Simulation summary

an N dangling bond (backed by two Si) near the interface of Si3N4 on the polar faces of GaN, 3.3 Å into the amorphous Si3N4 from interface 1, the Ga face, (0001), of GaN against Si3N4 by HSE06 (remark: one site in one model; shallow levels aren't counted; the defect moves or rebonds away from this site) → stable charge with the Fermi level at the VBM of GaN 1 e, stable charge with the Fermi level at the CBM of GaN -1 e
an O vacancy near the interface of SiO2 on GaN(1-100), 0.7 Å into the amorphous SiO2 from interface 2, at a site bonded to 1 Ga + 1 Si by HISS (remark: one site in one model; shallow levels aren't counted) → stable charge with the Fermi level at the VBM of GaN 2 e, stable charge with the Fermi level at the CBM of GaN 0.00 e